slab model of the tetragonal HfO₂ (100) surface (P42/nmc, free-standing, 8 cation layers), planes indexed in a 3.6 Å × 3.6 Å × 5.2 Å cell, peroxide-type O adatom coverage of 1 per 37 Å² cell on each face
functional: r²SCAN+rVV10
remark: not checked against measurements
bulk energy difference ΔE, parent phase minus monoclinic (P21/c) phase: 127.8 meV per cation

Pca2_1 Hf₀.₅Zr₀.₅O₂ (100) slab in vacuum (3 cation layers), [001] polar axis, Hf and Zr on alternating atomic planes, pristine surfaces identified by the unrelaxed slab's polarization
functional: one-shot HSE06 on r²SCAN+rVV10 orbitals and geometries
remark: not checked against measurements
bulk energy difference ΔE, parent phase minus monoclinic (P21/c) phase: 66.1 meV per cation

slab model of the tetragonal ZrO₂ (100) surface (P42/nmc, free-standing, 4 cation layers), indices in the a, b, c = 3.6, 3.6, 5.2 Å setting, adsorbate-free
functional: r²SCAN on r²SCAN+rVV10 geometries
remark: not checked against measurements
bulk energy difference ΔE, parent phase minus monoclinic (P21/c) phase: 79.8 meV per cation